Calculated properties

We ran PBEsol on cubic germanium selenide and found that its D$_{calc}$ is 5.862 g cm⁻³, its mean distance to the closest neighbouring atom is 2.780 Å, its a is 5.559 Å and its ⟨d⟩ from the Se site to its 6 NNs is 2.780 Å. Experimentally, it has a = 5.73 Å (high-temperature cubic B1). Experimentally, GeSe (orthorhombic, Pnma) has a density of 5.52 g/cm³.

When Nb4Zn3Ga6Si3 (space group Pmm2) is calculated with PET-OMat-S (machine-learned potential) (remark: without LO-TO splitting), the highest phonon wavenumber at q = 0 (without LO–TO splitting) is 358 cm-1.

When trigonal Ga$_3$Al$_2$InN$_3$P$_3$ (space group P31m) (+3% biaxial strain in the (11-20) plane) is calculated with MS2, the atomic volume is 16.7 Å3/atom.

We ran PBE on orthorhombic PtNiGeSi (space group Pmn2$_1$) (+3% uniaxial strain along [010]) and found that its DOS near E$_F$ (about ±0.2 eV) is 0.315 states/eV per atom, its E$_{strain}$ is 4.083 meV/atom and its σ (uniaxial, tension positive) is 3.152 GPa.

We ran revTPSS on CuAu-ordered GaSb$_{0.5}$As$_{0.5}$ and found that its computed energy band gap is 0.00 eV. As measured, GaSb0.5As0.5 (alloy, F-43m) has a band gap of 0.81 eV.

When cubic MgMn$_2$Se$_4$ (magnesium manganese selenide) (space group Fd$\bar{3}$m) (no spin) is calculated with r2SCAN (remark: doubtful: it includes the strain energy of another functional's geometry), the energy relative to the FM-initialized state is 1699 meV per Mn atom.

When monoclinic ordered Hf$_{0.5}$Ti$_{0.5}$Si (space group P2$_1$/m) (+1.2% biaxial strain in the (001) plane) is calculated with r2SCAN, the a is 5.181 Å, the length of lattice vector b is 3.742 Å, the c is 6.655 Å, the D$_{calc}$ is 7.274 g cm⁻³, the mean distance to the closest neighbouring atom is 2.545 Å and the shortest bond length from Hf to its first coordination sphere is 2.673 Å.

We ran PBEsol on rhombohedral Sc$_2$Pt$_8$AlSb (scandium platinum aluminum antimonide) (space group R3m) (at 3 GPa) and found that its DOS near E$_F$ (about ±0.4 eV) is 0.473 states/eV per atom.

We ran LDA on trigonal Fe$_3$Co$_4$Ni$_2$Si$_3$ (iron cobalt nickel silicide) (space group P$\bar{3}$m1) (remark: doubtful: it includes the strain energy of another functional's geometry) and found that its formation energy per atom is -0.35 eV per atom.

We ran r2SCAN on GaN (space group P-6m2) and found that its DOS near E$_F$ (about ±0.2 eV) is 0.186 states/eV per atom, its average Fermi velocity is 4.995 10⁵ m/s and its total energy per atom referenced to the wurtzite (B4) structure is 1010 meV/atom.

When rhombohedral Hf$_4$ZrCN$_4$ (space group R3m) is calculated with PW91, the computed energy band gap is 0.00 eV.

When scacchite (MnCl2) (space group R-3m) is calculated with vdW-DF-C09 (remark: not the ground state), the atomic volume is 21.6 Å3/atom.

We ran r2SCAN on Pt4SiGe3 (space group Pm) (+3% biaxial strain in the (100) plane) and found that its computed energy band gap is 0.00 eV.

When wurtzite MgS (space group P63mc) is calculated with PBEsol, the isotropic shear modulus μ (Hill approximation) is 17.77 GPa, the polycrystalline Young's modulus (Hill) is 48.33 GPa, the Hill-averaged Poisson ratio is 0.360, the polycrystalline P-wave velocity is 6.257 km/s, the polycrystalline shear wave velocity is 2.926 km/s and the Debye temperature (elastic) is 347.1 K.

When orthorhombic CoPtPdMn intermetallic (space group Pmmm) (-2.4% uniaxial strain along [010]) is calculated with PBE, the largest Co–ligand distance in the first coordination shell is 2.717 Å and the mean ε$_{trans}$ is 0.933 %.

We ran PBE on cubic Laves phase ScIr$_2$ and found that its DOS near E$_F$ (about ±0.2 eV) is 0.673 states/eV per atom.

When Na6PBi (space group P-6m2) (+1.5% biaxial strain in the (0001) plane) is calculated with PBEsol, the min. optical phonon freq. at Γ (imag. as negative) is 50.70 cm-1.

We ran SevenNet-0 (machine-learned potential) on trigonal Au$_5$Ag$_6$Al$_3$ intermetallic (space group P3m1) (remark: without LO-TO splitting) and found that its highest phonon wavenumber at q = 0 (without LO–TO splitting) is 322 cm-1.

When orthorhombic scandium tantalate (ScTaO$_4$) (space group Pnc2) (-1.6% uniaxial strain along [001]) is calculated with LDA, the computed direct band gap is 3.505 eV.

When tetragonal Co$_2$HfSi$_2$ (cobalt hafnium silicide) (space group I4/mmm) is calculated with PBE, the D$_{calc}$ is 8.773 g cm⁻³, the mean distance to the closest neighbouring atom is 2.366 Å, the a is 3.728 Å, the c is 9.605 Å and the ⟨d⟩ from the Hf site to its 16 NNs is 2.960 Å.

When monoclinic TiHfCN (space group Cm) is calculated with PBEsol, the atomic volume is 10.8 Å3/atom.

When tetragonal ordered Ge$_{0.5}$Si$_{0.5}$O$_2$ (space group I$\bar{4}$) is calculated with PBEsol, the electron effective mass is 0.55 m_e.

When rhombohedral bismuth monotelluride (BiTe) (space group R$\bar{3}$m) is calculated with PBE, the DOS near E$_F$ (about ±0.2 eV) is 0.635 states/eV per atom.

We ran WC on rhombohedral ordered Ga$_{0.5}$Al$_{1.5}$O$_3$ (space group R3) (-1% uniaxial strain along [0001]) (remark: doubtful: it includes the strain energy of another functional's geometry) and found that its E$_{strain}$ is -0.091 meV/atom.